Computed values

According to PBEsol ΔSCF on HSE06 geometries, a Si atom (bonded to 3 O at 1.61 to 1.62 Å and 1 Cl at 2.00 Å; bonded to the added Cl; 5.6 Å into the amorphous SiO2 from the other interface) at a Si dangling bond (backed by three O) with added Cl (charge 0; 5.7 Å into the amorphous SiO2 from the interface) in a stack of SiO₂/Si(001) structure after nitridation (remark: atoms' shifts narrowly missed their lab check; one small model of the interface; the frozen core made Si's shifts 12% too large in test molecules) has a defect-induced shift in the Si 2p binding energy of the same atom of 0.69 eV, an initial-state part of the defect-induced Si 2p BE shift (same atom, with vs. without the defect) of 0.83 eV and a screening part of the defect-induced Si 2p core-level shift (same atom, with vs. without the defect) of -0.14 eV.